Calculated properties

W on the In site in ZnInGaO<sub>4</sub> (R3m, #160) (ordered model, charge +2, 1 unpaired electron, no free-carrier scattering, 1e20 defects/cm³, averaged over directions) was studied in r2SCAN + T-matrix and Boltzmann transport (remark: this method missed its lab check on dopants that give free carriers; the defect's scattering is probably a little low; leaves out scattering by the defect's spin or reorientation; the change in the bonds probably reaches beyond the atoms calculated; the real, disordered material conducts heat much less well), where its thermal conductivity (lattice part, 200 K) equals 27.7 W/mK, its thermal conductivity (lattice part, 400 K) equals 13.4 W/mK and its thermal conductivity (lattice part, 600 K) equals 8.87 W/mK. Within r2SCAN + T-matrix and Boltzmann transport, C on Al's site in AlSb (F-43m) (charge -1, no free-carrier scattering, 1e20 defects/cm³) (remark: this method missed its lab check on dopants that give free carriers; the defect's scattering is probably a little low) is found to have a thermal conductivity (lattice part, 200 K) of 42.3 W/mK, a thermal conductivity (lattice part, 400 K) of 25.4 W/mK and a thermal conductivity (lattice part, 600 K) of 17.7 W/mK. Within r2SCAN + T-matrix and Boltzmann transport, Mg on the Si site in zinc blende GeSi (ordered model, neutral, 2 unpaired electrons, 1e20 defects/cm³) (remark: this method missed its lab check; leaves out scattering by the defect's spin or reorientation; the change in the bonds probably reaches beyond the atoms calculated; rough, as its electronic state depends on the k-points; the real, disordered material conducts heat much less well; sensitive to a small gap between the defect's levels) is found to have a thermal conductivity (lattice part, 200 K) of 56.7 W/mK, a thermal conductivity (lattice part, 400 K) of 34.3 W/mK and a thermal conductivity (lattice part, 600 K) of 26.3 W/mK. Cd on the C site in 4H-SiC (4H polytype, hexagonal (h) C site, neutral, 2 unpaired electrons, 1e20 defects/cm³, averaged over directions) was studied in HSE06 (partly with r2SCAN force constants) + T-matrix and Boltzmann transport (remark: the same calculation in r2SCAN missed its lab check; leaves out scattering by the defect's spin or reorientation; from a small supercell, whose images affect the defect strongly), where its thermal conductivity (lattice part, 200 K) equals 171 W/mK, its thermal conductivity (lattice part, 400 K) equals 101 W/mK and its thermal conductivity (lattice part, 600 K) equals 77.2 W/mK. Within r2SCAN + T-matrix and Boltzmann transport, substitutional Er in Ge (charge +1, Er relaxed off the site, no free-carrier scattering, 1e20 defects/cm³) (remark: this method missed its lab check on dopants that give free carriers; rough, as its electronic state depends on the k-points; sensitive to a small gap between the defect's levels; its structure depends on the supercell's size) is found to have a thermal conductivity (lattice part, 200 K) of 30.4 W/mK, a thermal conductivity (lattice part, 400 K) of 19.3 W/mK and a thermal conductivity (lattice part, 600 K) of 14.5 W/mK.